crystal; case; theory; remark; result
GaAlAs2 (P-4m2) with Te on 6.25% of the As sites (1.4×10²¹ cm⁻³); ordered alloy, periodic array of neutral dopants, at the undoped r2SCAN lattice, no spin-orbit coupling; r²SCAN; "not checked against measurements; the sampled k-points may miss some valleys"; Fermi energy above the conduction band edge for jellium doping of the pure host to the same electron density 0.548 eV
In2O3 (space group Ia-3) with 4.17% of the O atoms replaced by Br (1.9×10²¹ cm⁻³); neutral dopants in a periodic supercell, undoped r2SCAN lattice parameters, without SOC; HSE06 on r2SCAN geometries; not checked against measurements; "Fermi level relative to the conduction band minimum in the rigid-band model of the undoped host with the same number of electrons 1.708 eV; rigid-band density of states at the Fermi level of the undoped host at the same electron concentration 2.3e+21 per eV per cm³"
Se-doped AlAs (F-43m, 6.25% of As sites substituted, 1.4×10²¹ cm⁻³); neutral dopants in a periodic supercell, undoped r2SCAN lattice parameters, without SOC; r²SCAN; not checked against measurements; ε_F − ε_c 0.477 eV
Ge-doped BAs (F-43m, 3.12% of B sites substituted, 1.1×10²¹ cm⁻³); neutral dopants in a periodic supercell, undoped r2SCAN lattice parameters, without SOC; LAK on r2SCAN geometries; not checked against measurements; "Fermi level relative to the conduction band minimum in the rigid-band model of the undoped host with the same number of electrons 0.292 eV; rigid-band density of states at the Fermi level of the undoped host at the same electron concentration 6.6e+21 per eV per cm³"